Simulation summary

V_O defect in amorphous Ga-Zn oxide, Ga/Zn = 2/1, site-averaged, EF at the CBM, relative to ½O₂ / HSE06 (relaxed in HSE06) (remark: a learned potential made the glass; not checked against measurements) / formation energy (charge +2): 4.85 eV / formation energy (charge 0): 3.83 eV
Ni(tmeda)(CH3)Cl adsorbed on Ni(111), tmeda: tetramethylethylenediamine / rev-vdW-DF2 (remark: this method missed its lab check) / formation energy (against Ni(s), CH4(g), NH3(g), HCl(g) and H2(g)): 4.34 eV
substitutional N at the O site in amorphous InGaZnO₄ quenched at 270 K/ps, Fermi level at the conduction band edge, reference states ½N₂ and ½O₂, oxygen site with original nearest neighbors Ga (1.82 Å) and In (2.13, 2.18 Å) / HSE06 (relaxed in HSE06) (remark: a learned potential made the glass; not checked against measurements, and a related check on crystals missed; one site in one model) / formation energy (charge +1): 5.51 eV / formation energy (charge 0): 4.51 eV / formation energy (charge -1): 4.03 eV
CHCHCH on Al/Rh-terminated RhAl(110) / optB88-vdW//rev-vdW-DF2 (remark: the same calculation in rev-vdW-DF2 missed its lab check) / formation energy (against CH4(g) and H2(g)): 3.79 eV
V_O defect in the interface region of SiO₂ on Si(111), depth 2.5 Å in a-SiO₂ from interface 2, site with 2 Si bonds, Fermi level at the Si valence-band maximum, referenced to O₂ molecules / HISS (remark: one site in one model; a lower state of another sort isn't counted; not checked against measurements) / formation energy (charge +1): 7.80 eV
Si vacancy near the interface of SiO2 on 4H-SiC(11-20), 6.8 Å into the 4H-SiC from interface 2, at a site bonded to 4 C, Fermi level at the VBM of 4H-SiC, against Si / HISS (remark: one site in one model; not checked against measurements) / formation energy (charge -1): 10.01 eV / formation energy (charge -2): 12.86 eV / formation energy (charge -3): 16.04 eV / formation energy (charge -4): 19.76 eV
V_O defect in the interface region of HfSiO₄ on Si(001), 5.7 Å into the amorphous HfSiO4 from interface 2, the lower (001) face of Si against HfSiO4, at a site bonded to 2 Si, Fermi level at the VBM of Si, against O2 molecules / HISS (remark: one site in one model; not checked against measurements) / formation energy (charge +1): 5.94 eV / formation energy (charge 0): 5.23 eV
O interstitial near the amorphous SiO₂/amorphous InGaZnO₄ interface, 0.4 Å into the amorphous InGaZnO4 from interface 2, bonded to 1 O + 1 Si at charge +1, bonded to 1 Si + 1 Zn at charge -2, Fermi level at the VBM of amorphous InGaZnO4, against O2 molecules / HSE (remark: one site in one model; the defect moves or rebonds away from this site; not converged with the cell's size; not checked against measurements) / formation energy (charge -2): 4.69 eV
amorphous indium zinc oxide (1:1 In:Zn) with one O replaced by F, averaged across sites, EF at the CBM, relative to half the F₂ and half the O₂ energies / HISS (remark: a learned potential made the glass; not checked against measurements; some sites trap no further electrons) / formation energy (charge +1): -1.04 eV
cyclo[CH₂CH₂CHCHCH] ring adsorbed on Si-terminated PtSi(011) (b < a < c setting) / rev-vdW-DF2 (remark: this method missed its lab check) / formation energy (against CH4(g) and H2(g)): 3.54 eV
SiF on Si-terminated C54-TiSi₂(111) / optB88-vdW//rev-vdW-DF2 (remark: the same calculation in rev-vdW-DF2 missed its lab check) / formation energy (against HF(g), SiH4(g) and H2(g)): -1.09 eV
Mo(111) with adsorbed CHCHCHCHCCH / r2SCAN+rVV10//rev-vdW-DF2 (remark: the same calculation in rev-vdW-DF2 missed its lab check) / formation energy (against CH4(g) and H2(g)): 5.16 eV
Mo(OH)Cl₂/β-Mo₂N(001) (mixed Mo/N termination) / RPBE//rev-vdW-DF2 (remark: the same calculation in rev-vdW-DF2 missed its lab check; some starts fell apart, so it may be short-lived) / formation energy (against Mo(s), HCl(g), H2O(g) and H2(g)): -2.48 eV
Co(0001) with adsorbed OCCHCO / rev-vdW-DF2 (remark: this method missed its lab check) / formation energy (against H2O(g), CH4(g) and H2(g)): 4.19 eV
Ir(111) with adsorbed CH₂CHC / r2SCAN+rVV10//rev-vdW-DF2 (remark: the same calculation in rev-vdW-DF2 missed its lab check) / formation energy (against CH4(g) and H2(g)): 2.48 eV
chlorine interstitial defect in amorphous In-Ga-Zn oxide of metal composition In:Ga:Zn = 3:2:1, position occupied in the -1 charge state by chloride, with In–Cl bond distances of 2.59 and 2.86 Å, εF at the CBM, Cl chemical potential taken from ½Cl₂ / HSE (remark: a learned potential made the glass; not checked against measurements; one site in one model; includes a lasting rearrangement of the glass) / formation energy (charge -1): -0.07 eV